First-principles data

When BaMg₂AgGa (space group I4mm, No. 107) is calculated with PET-MAD-S 1.6 (machine-learned potential), the lowest ω_opt(Γ) (< 0 if imaginary) is 79.03 cm⁻¹. When NaAcPb₂Se₂S₂ (space group Imm2, No. 44) is calculated with HSE06 (remark: doubtful: it includes the strain energy of another functional's geometry), the ΔH_mix relative to NaAcPb₂S₄ (I4/mmm) and NaAcPb₂Se₄ (I4/mmm) is 7.362 meV/atom.